{"formula": "zinc blende ZnSe", "case": "tin substitutional on zinc, charge 0, atom: Se with 3 Zn at 2.43 Å and 1 Sn at 2.82 Å, 2.8 Å from the defect", "xc": "r²SCAN ΔSCF", "remark": "such values missed their lab check, which had only other elements", "core-level Se 3d binding-energy shift (relative to the perfect crystal) [eV]": -0.45, "initial-state part of the Se 3d shift (relative to the perfect crystal) [eV]": -0.25, "final-state (screening) part of the Se 3d shift (relative to the perfect crystal) [eV]": -0.20}